Calculated properties

Within PBEsol, Hf₃C in Immm (remark: without LO-TO splitting) is found to have a highest zone-center phonon of 606 cm⁻¹. Within PBEsol, KAgMgSeS in P1̄ is found to have an elastic Debye temperature of 155.5 K. Within r2SCAN, Au₂Ag₂In₃Sn₅ in Fmm2 is found to have a density of states within about 0.4 eV of the Fermi level of 0.362 states/eV per atom, a highest zone-centre vibration of the computed cell of 147.2 cm⁻¹ and an energy of mixing from AuAgIn4 and AuAgSn4 in the P4/mmm structure of -8.441 meV/atom. Within PBEsol, Bi₂TeO₆ in Ccce (using the Bi₂SeO₆ cell parameters) (remark: without LO-TO splitting) is found to have a highest zone-center phonon of 767 cm⁻¹. In₅N₂P₂As in Imm2 was studied in r2SCAN, where its lowest optical phonon at the zone centre (negative if imaginary) equals 45.37 cm⁻¹. Within PET-OMat-S (machine-learned potential), TiTa₃ in Cmcm is found to have a formation energy of 0.1 eV per atom. Within r2SCAN+D3(BJ), MgCd₂Be₂Te₅ in I4̄m2 (+3.38% shear deformation between [001] and [110]) is found to have a mean electronic relative permittivity of 6.731 and a long-wavelength refractive index (mean over directions) of 2.594. Within r2SCAN, MnFe2Pd in I4/mmm (remark: not the ground state) is found to have a magnetic moment of 2.5 μB per atom. Within HSEsol+SOC, BaSr₃CaO₅ in Cm is found to have a volume of 17 Å³ per atom. Al₂B₅N₆P in R3m (biaxially strained by +3% in the (0001) plane) was studied in PET-OMat-S (machine-learned potential), where its volume equals 8 Å³ per atom. Within PBEsol, VPd₃Au₂ in Cmmm (remark: not the ground state) is found to have a magnetic moment of 0.2 μB per atom. Within PBEsol, Co₂Cu₂Al in I4/mmm is found to have a lattice constant a of 2.799 Å, a lattice constant c of 14.21 Å, a density of 8.112 g/cm³ and a mean distance to the nearest neighbour of 2.428 Å.